clean Ru(0001) compared with amorphous SiO2 with an OH density of 4.1 nm⁻², initial uptake of bis(diethylamino)silane after the inhibitor aniline (100 Pa; a full layer wherever it stays), gas-phase precursor at a pressure of 10 Pa by transition-state theory on r2SCAN+rVV10 (no better than guessing on published processes) (remark: this method missed its lab check on sticking probabilities; first steps on ideal surfaces, not a film's selectivity; one patch of a glass that a learned potential made; the reference surface relaxed to a lower form; the slab has a lower form; this approach missed its lab check on selectivity; uptake on Ru(0001) may be too high) -> lg of the substrate-to-substrate uptake rate ratio, Ru(0001) divided by SiO2, T = 150 °C 0.3, lg of the substrate-to-substrate uptake rate ratio, Ru(0001) divided by SiO2, T = 250 °C 1.5, lg of the substrate-to-substrate uptake rate ratio, Ru(0001) divided by SiO2, T = 350 °C 2.6